Simulation summary

amorphous HfAl2O5 network, reaction Hf-O + H2 → Hf-H + H-O of one molecule with one Hf-O bond, at one 2.11 Å bond picked as typical, with the attacked Hf bonded to 7 O, and the leaving O to 2 Al and 1 Hf at angles of 100° and 101° to the bond | r2SCAN+rVV10 (remark: a learned potential made the glass; other bonds change too) | zero-point energy correction to the pre-reaction complex energy (relative to the free gas and the empty glass): 0.20 eV
amorphous GeSe2 network, reaction Se-Se + H2 → Se-H + H-Se of one molecule with one Se-Se bond, at one 2.31 Å bond picked for a low transition state and for a low product, with the attacked Se bonded to 1 Se and 1 Ge, and the leaving Se to 1 Se and 1 Ge at an angle of 100° to the bond | r2SCAN+rVV10 (remark: a learned potential made the glass) | zero-point energy correction to the pre-reaction complex energy (relative to the free gas and the empty glass): 0.04 eV | reaction-energy zero-point correction ΔZPE (free gas and pristine glass as reference): 0.12 eV
amorphous Y2O3 network, reaction Y-O + NH3 → Y-NH2 + H-O of one molecule with one Y-O bond, at one 2.21 Å bond picked as typical, with the attacked Y bonded to 6 O, and the leaving O to 4 Y at angles of 94°, 106° and 132° to the bond | r2SCAN+rVV10 (remark: a learned potential made the glass; other bonds change too; includes a lasting rearrangement of the glass) | zero-point energy correction to the pre-reaction complex energy (relative to the free gas and the empty glass): 0.09 eV
amorphous Zn2SiO4, reaction Si-O + H2 → Si-H + H-O of one molecule with one Si-O bond, at one 1.6 Å bond picked for a low transition state, with the attacked Si bonded to 4 O, and the leaving O to 1 Si and 1 Zn at an angle of 109° to the bond | r2SCAN+rVV10 (remark: a learned potential made the glass) | zero-point energy correction to the pre-reaction complex energy (relative to the free gas and the empty glass): 0.17 eV
amorphous GeS2 network, reaction S-S + CH3OH → S-OCH3 + H-S of one molecule with one S-S bond, at one 2.06 Å bond picked as typical, with the attacked S bonded to 1 S and 1 Ge, and the leaving S to 2 S at an angle of 107° to the bond | r2SCAN+rVV10 (remark: a learned potential made the glass) | zero-point energy correction to the pre-reaction complex energy (relative to the free gas and the empty glass): 0.04 eV | zero-point energy (ZPE) contribution to the transition state energy, referenced to the isolated molecule and the empty glass: -0.10 eV | reaction-energy zero-point correction ΔZPE (free gas and pristine glass as reference): -0.03 eV
amorphous GeSe network, reaction Ge-Ge + HF → Ge-F + H-Ge of one molecule with one Ge-Ge bond, at one 2.5 Å bond picked for a low product, with the attacked Ge bonded to 3 Se and 1 Ge, and the leaving Ge to 4 Ge at angles of 82°, 107° and 112° to the bond | r2SCAN+rVV10 (remark: a learned potential made the glass) | zero-point energy correction to the pre-reaction complex energy (relative to the free gas and the empty glass): 0.04 eV | zero-point energy (ZPE) contribution to the transition state energy, referenced to the isolated molecule and the empty glass: -0.06 eV | reaction-energy zero-point correction ΔZPE (free gas and pristine glass as reference): 0.00 eV
B- and P-doped silica glass with B:P:Si = 3:2:14 (simulated as Si28B6P4O75), reaction B-O + HBr → B-Br + H-O of one molecule with one B-O bond, at one 1.35 Å bond picked for a low product, with the attacked B bonded to 3 O, and the leaving O to 1 B and 1 Si at an angle of 134° to the bond | r2SCAN+rVV10 (remark: the glass is a bond-switching model) | zero-point energy correction to the pre-reaction complex energy (relative to the free gas and the empty glass): 0.06 eV
amorphous GeO2 network, reaction Ge-O + NH3 → Ge-NH2 + H-O of one molecule with one Ge-O bond, at one 1.76 Å bond picked as typical, with the attacked Ge bonded to O at 1.76, O at 1.76, O at 1.76 and O at 1.77 Å, and the leaving O to 2 Ge at an angle of 126° to the bond | r2SCAN+rVV10 (remark: a learned potential made the glass; other bonds change too; includes a lasting rearrangement of the glass) | zero-point energy correction to the pre-reaction complex energy (relative to the free gas and the empty glass): 0.15 eV | reaction-energy zero-point correction ΔZPE (free gas and pristine glass as reference): 0.11 eV
amorphous Si2N2O network, reaction Si-N + CH3OH → Si-OCH3 + H-N of one molecule with one Si-N bond, at one 1.75 Å bond picked as typical, with the attacked Si bonded to 1 O and 3 N, and the leaving N to 3 Si at angles of 87° and 134° to the bond | r2SCAN+rVV10 (remark: a learned potential made the glass; other bonds change too) | zero-point energy correction to the pre-reaction complex energy (relative to the free gas and the empty glass): 0.14 eV